Simulation summary

At the rSCAN level, RbSrSb (P4/nmm) shows a volume of 46.2 Å³ per atom. According to MS2, ScPdP (F-43m) has an energy of formation of -0.97 eV per atom.